Computed values

According to r2SCAN+rVV10, BiRh3S6 (P-1) has a mean atomic volume of 18 Å³/atom.

According to r2SCAN+rVV10, ScC3Bi4 (P3) has a mean atomic volume of 23 Å³/atom.

According to r2SCAN, GaNbO3 (P21/c) has a mean atomic volume of 13 Å³/atom.

According to r2SCAN+U, CuInTc2O6 (R3) has a mean atomic volume of 11 Å³/atom.

According to r2SCAN+rVV10, GaO (Pnma) has a mean atomic volume of 12 Å³/atom.

According to r2SCAN+rVV10, BiInTe3 (R-3m) has a mean atomic volume of 33 Å³/atom.

At the r2SCAN+rVV10 level, LiAlHO (P-3m1) shows a mean atomic volume of 9 Å³/atom.

At the r2SCAN+U level, SrFeSi2O6 (I4/m) shows a mean atomic volume of 13 Å³/atom.

According to r2SCAN, Nb3Cr2In (P-1) has a mean atomic volume of 17 Å³/atom.

According to r2SCAN, Zn4SbSe2Br (I-42m) has a mean atomic volume of 25 Å³/atom.

At the r2SCAN+rVV10 level, NiPtS2 (P42/m) shows a mean atomic volume of 16 Å³/atom.

At the r2SCAN level, Sr3O2(SO4) (P-1) shows a mean atomic volume of 15 Å³/atom.

At the r2SCAN level, Mg2MnRuN4 (C2221) shows a mean atomic volume of 9 Å³/atom.

According to r2SCAN, MnScO3 (Cm) has a mean atomic volume of 11 Å³/atom.

According to HSE06, Hf9Zr5Ge2O32 (P1) has a mean atomic volume of 11 Å³/atom.

According to r2SCANh, MgBeS2 (P3m1) has a mean atomic volume of 17 Å³/atom.

According to r2SCAN, SrCu4O3 (Pmma) has a mean atomic volume of 13 Å³/atom.

According to r2SCAN, Zn5N3 (R-3m) has a mean atomic volume of 13 Å³/atom.

At the rev-vdW-DF2 level, Mg3Sb2S (P-6m2) shows a mean atomic volume of 29 Å³/atom.

According to r2SCAN+rVV10, Nb2SiO7 (F222) has a mean atomic volume of 14 Å³/atom.

According to r2SCAN+rVV10, MgSb5 (C2/m) has a mean atomic volume of 30 Å³/atom.

According to r2SCAN+rVV10, NaIn4As3 (P-3m1) has a mean atomic volume of 28 Å³/atom.

At the r2SCAN+rVV10 level, NaCu3Te2 (R3m) shows a mean atomic volume of 21 Å³/atom.

At the r2SCAN level, MnTa3V8N6 (Cm) shows a mean atomic volume of 11 Å³/atom.

At the r2SCAN level, La2YCuO5 (C2/m) shows a mean atomic volume of 17 Å³/atom.

At the r2SCAN+rVV10 level, Fe2S3 (R-3c) shows a mean atomic volume of 17 Å³/atom.

According to r2SCAN, Rh2PdSi3 (P21/c) has a mean atomic volume of 14 Å³/atom.

According to r2SCAN, NaFe4Sb12 (Cm) has a mean atomic volume of 24 Å³/atom.

According to r2SCAN+rVV10, Ta2Bi2O (P4/nmm) has a mean atomic volume of 21 Å³/atom.

At the r2SCAN level, HfAlC (P-1) shows a mean atomic volume of 14 Å³/atom.

According to r2SCAN, ScSiO3 (P21/c) has a mean atomic volume of 12 Å³/atom.

At the r2SCAN level, CaMg2P2 (P-3m1) shows a mean atomic volume of 22 Å³/atom.